Calculations on AlZr$_3$O [#63] with the RPA on the bulk modulus (on r2SCAN's orbitals) yield a B$_{RPA}$ of 147 GPa. Calculations on PbHf$_2$C [#194] with the RPA on the bulk modulus (on r2SCAN's orbitals) yield a B$_{RPA}$ of 140 GPa.